Simulation summary

crystal	system	method	remark	result
bare MgO(100)	Si atom (in C3H9Si; bonded to 3 C, and to O of the surface) of the adsorbed product of the step SiMe3(NMe2) → SiMe3* + NMe2*, coverage 0.71 per nm²	HSE06 ΔSCF on r2SCAN+rVV10 geometries	its lab check passed, but had no case like this; the product may have lower forms	core-level Si 2p3/2 binding energy (from the vacuum level of the adsorbate-free surface, calibrated to one measured line) 105.31 eV
silicon-I	hafnium at an interstitial site (Hf<sub>i</sub>), charge +2, spin 1, about C3v symmetry, nucleus: Si with 4 Si at 2.35 to 2.52 Å and 1 Hf at 2.78 Å, 2.78 Å from the atom with the most spin, mean of 3 alike	HSE06	the ground state is unsure; the isotropic part lacks core polarization	principal ²⁹Si hyperfine value (smallest in size) -0.80 MHz; principal ²⁹Si hyperfine value (middle in size) 5.69 MHz; principal ²⁹Si hyperfine value (largest in size) 6.41 MHz